- orthorhombic WNbTe₄ (No. 31), two-dimensional (2D) nanosheet, thickness of 4 layers: PBE+D3(BJ) density of states within about 0.2 eV of the Fermi level 0.391 states/eV per atom
- tetragonal Ni₂YSi₂ (No. 139), (1 0 0)-oriented surface, 3.9 Å slab: PBE density of states within about 0.2 eV of the Fermi level 0.780 states/eV per atom
- orthorhombic WTiSi₄ (No. 22), (1 1 0)-oriented surface, 6.1 Å slab: rev-vdW-DF2 density of states within about 0.2 eV of the Fermi level 0.631 states/eV per atom
- monoclinic SnInAg (No. 8), (0 1 0)-oriented surface, 6.4 Å slab: PBE (remark: doubtful) density of states within about 0.2 eV of the Fermi level 0.375 states/eV per atom
- InAlNSb (P3m1): PBEsol density of states within about 0.2 eV of the Fermi level 0.228 states/eV per atom
- tetragonal Zr₂Au (No. 139), (0 0 1)-oriented surface, 11.4 Å slab: LDA (VWN) density of states within about 0.2 eV of the Fermi level 1.325 states/eV per atom
- orthorhombic CrGeTe₂ (No. 58), (0 0 1)-oriented surface, 8.2 Å slab: PBE density of states within about 0.2 eV of the Fermi level 0.247 states/eV per atom, spin polarisation near the Fermi level 99.55 %, largest spin moment on one atom 3.445 μB
- tetragonal PdRuGdSi₂ (No. 119), (1 0 0)-oriented surface, 4.1 Å slab: PBE (remark: doubtful) density of states within about 0.2 eV of the Fermi level 0.659 states/eV per atom, spin polarisation near the Fermi level -4.62 %